Simulation summary

According to SevenNet-l3i5 (machine-learned potential), a neutral Ca vacancy (next to 6 Cl) in a sheet of CaFCl (36-atom cell, from the pure elements) has a formation energy of 7.7 eV.

According to DFT-LDA, a neutral Ni_Ti center in cubic TiNi₅ (space group F4̄3m, cubic) (simulation box of 24 atoms) has a density of electronic states g(E) within roughly 0.4 eV on either side of the Fermi level of 1.267 states/eV per atom.

At the GGA-PBEsol level, trigonal TiSnSe (space group P3m1, trigonal) shows a unit-cell edge length a of 3.342 Å and a unit-cell edge length c of 6.304 Å.

According to r²SCAN, monoclinic AgPS₃ (space group C2/m, monoclinic) (remark: doubtful) has a hole effective mass mh* harmonically averaged over directions of 1.488 m0.

According to GGA-PBE, the (110) D03 triiron silicide surface (9.9-Å-thick slab) has a density of electronic states g(E) within roughly 0.2 eV on either side of the Fermi level of 0.904 states/eV per atom, a spin polarisation near the Fermi level of -30.13 % and a maximum local spin moment of 2.619 Bohr magnetons.

At the PET-OMat-S (machine-learned potential) level, an Al_In center in hexagonal InAu₂Bi (space group P6̄m2, hexagonal) (1 in every 8 substituted) shows a substitution energy of 0.1 eV.

According to PBEsol+D3(BJ), trigonal ordered Sn₀.₅Ge₀.₂₅Si₀.₂₅ (space group P3m1, trigonal) has a density of electronic states g(E) within roughly 0.4 eV on either side of the Fermi level of 0.148 states/eV per atom.

According to DFT-LDA, a (110)-oriented film of boron nitride (BN) (approximately 9 Å thick, with Ga on the outermost B sites) has an E_vac − EF of 3.4 eV.

At the PBE0@PBE level, a Ge_Si center (site 2 of 2) in monoclinic ordered Sn₀.₂₅Si₀.₇₅O₂ (space group C2, monoclinic) (1 in every 6 substituted) shows a calculated largest spacing between adjacent energy levels near the Fermi level of 6.132 eV and a calculated E_LUMO − E_HOMO of 6.132 eV.

At the DFT-LDA level, the (112̄0) trigonal InGaAsSb surface (space group P3m1, trigonal) (8.5-Å-thick slab) shows a surface energy σ of 0.4 J/m2.

At the MACE-MPA-0 (machine-learned potential) level, a S_P center (4-fold site) in orthorhombic tungsten diphosphide (WP₂) (space group Cmc2₁, orthorhombic) (1 in every 24 substituted) shows a substitution energy of 0.5 eV.

According to r²SCAN, a P_S center in zirconium sulfocarbide MAX phase (space group P6₃/mmc, hexagonal) (1 in every 8 substituted) has a density of electronic states g(E) within roughly 0.4 eV on either side of the Fermi level of 0.215 states/eV per atom.

Experimentally, bulk BaF2 (fluorite, Fm-3m) has a smallest direct gap of 11.0 eV (single crystal, Γ15-Γ1 interband transition, above exciton peak, reflection spectra). According to HSE, the (111) cubic barium difluoride surface (space group Fm3̄m, cubic) (14.5-Å-thick slab) has a calculated Eg^dir of 7.783 eV.

According to GGA-PBEsol, a (0001)-oriented film of ordered Hf₀.₂₅Ti₀.₇₅ (approximately 9 Å thick, with Zr on the outermost Hf sites) has a density of electronic states g(E) within roughly 0.2 eV on either side of the Fermi level of 1.578 states/eV per atom.

According to GGA-PBEsol, the (001) tetragonal Ti₂NbN₃ surface (space group I4/mmm, tetragonal) (6.4-Å-thick slab) has a density of electronic states g(E) within roughly 0.2 eV on either side of the Fermi level of 0.350 states/eV per atom.

According to MACE-MPA-0 (machine-learned potential), a neutral Te_Ge center in trigonal Ge₂As₂Te₅ (space group P3̄m1, trigonal) (36-atom cell, μi = μi(pure element)) (remark: doubtful: it includes the strain energy of another functional's geometry) has a formation energy of 0.5 eV.

At the r²SCAN level, the (110) zinc-blende indium monoantimonide surface (space group F4̄3m, cubic) (9.3-Å-thick slab) (remark: doubtful: it includes the strain energy of another functional's geometry) shows a surface energy σ of 0.4 J/m2.

According to GGA-PBE, a C_As center in rhombohedral ordered AlP₀.₇₅As₀.₂₅ (space group R3m, rhombohedral) (1 in every 4 substituted) (remark: doubtful: the moment doesn't fit the electron count, so bands are partly filled on this k-mesh) has a total spin moment ms of the cell of 0.547 Bohr magnetons and a maximum local spin moment of 0.061 Bohr magnetons.

In experiments on the (110) surface of GaP (F-43m), the surface energy is 1.9 J/m² (zinc-blende, (110) face). According to LAK, the (110) zinc-blende gallium monophosphide surface (space group F4̄3m, cubic) (9.6-Å-thick slab) (remark: doubtful: it includes the strain energy of another functional's geometry) has a surface energy σ of 0.9 J/m2.

At the BLYP level, the (100) surface plane of orthorhombic titanium orthosilicate (TiSiO₄) (space group Cmmm, orthorhombic) (6.3-Å-thick slab) shows an E_vac − E_CBM of 4.4 eV.

At the GGA-PBE level, a (111) film of Ag2O (about 11 Å thick) shows an E_vac − E_CBM of 4.6 eV.

According to GGA-PBE, the (112̄0) hexagonal RuIr surface (space group P6̄m2, hexagonal) (8.1-Å-thick slab) has a density of electronic states g(E) within roughly 0.2 eV on either side of the Fermi level of 1.511 states/eV per atom.

According to GGA-PBEsol, hexagonal LaCu₂ (space group P6/mmm, hexagonal) has a density of electronic states g(E) within roughly 0.4 eV on either side of the Fermi level of 0.641 states/eV per atom.

At the r²SCAN+D3(BJ) level, the (112̄0) wurtzite aluminum monophosphide surface (space group P6₃mc, hexagonal) (3.9-Å-thick slab) (remark: doubtful: it includes the strain energy of another functional's geometry) shows a surface energy σ of 0.9 J/m2.

According to GGA-PBEsol, the (112̄0) rhombohedral TlGaPAs surface (space group R3m, rhombohedral) (4.1-Å-thick slab) has a mean NN distance of 2.398 Å, a distance between the top and bottom atomic planes of the slab of 2.662 Å and a shortest interatomic distance d_min of 2.317 Å.

At the GGA-PBE level, the (101̄0) trigonal Ti₂VCN₂ surface (space group P3̄m1, trigonal) (10.4-Å-thick slab) (remark: doubtful) shows a density of electronic states g(E) within roughly 0.2 eV on either side of the Fermi level of 0.497 states/eV per atom.

At the GGA-PBEsol level, an Al_Zn center (site 1 of 2) in rhombohedral CuZn₂GaSe₄ (space group R3m, rhombohedral) (12.5% Al-doped, at a (0001) biaxial strain of +1% (ordered structure's axes)) (remark: doubtful: differences from other cells or methods may come from unequal k-meshes, smearings or other settings) shows a density of electronic states g(E) within roughly 0.4 eV on either side of the Fermi level of 0.237 states/eV per atom.

At the SevenNet-l3i5 (machine-learned potential) level, Fe3CoPdNi (space group Amm2) shows an average volume per atom of 12 Å3/atom.

According to DFT-LDA, a sheet of VOCl (space group Pmmn) (2 layers) has a magnetization M of 0.7 μ_B/atom.

According to AM05, Sn2Si4C5Ge (space group Pm) (remark: doubtful: it includes the strain energy of another functional's geometry) has a ΔEf of 0.3 eV per atom.

At the optB88-vdW level, a Bi_Te center in hexagonal MoSeTe (space group P6̄m2, hexagonal) (1 in every 8 substituted) (remark: doubtful: the moment doesn't fit the electron count, so bands are partly filled on this k-mesh) shows a total spin moment ms of the cell of 0.751 Bohr magnetons and a maximum local spin moment of 0.095 Bohr magnetons.

According to GGA-PBEsol, a 2D sheet of ordered AlSe₀.₅S₀.₅ (remark: doubtful) has a b of 9.920 Å and a mean NN distance of 2.364 Å.